## Ag1 Cu3 P4 Sr2 (space group C222), Au at the Cu position (5-fold site), 1 in 9
r²SCAN+rVV10 results
ΔE$_{sub}$: 0.39 eV

## As1 Br2 Ca3 Cl1 (space group P4/mmm), neutral As antisite on the Cl site, 28-atom cell
DD-RSH-CAM results
remark: doubtful
calculated widest band gap in the vicinity of the Fermi level: 1.246 eV

## Nb, film, in (001) orientation,, about 14 Å thick, with Mo for the outermost Nb
HSE12 results
calculated bandgap energy: 0.00 eV

## ordered InAs$_{0.4}$Sb$_{0.6}$ (space group C2/m), neutral In self-interstitial, 30-atom cell, from the pure elements
hybrid DFT (HSE06) results
remark: doubtful: it includes the strain energy of another functional's geometry
defect formation enthalpy ΔH$_f$: 0.27 eV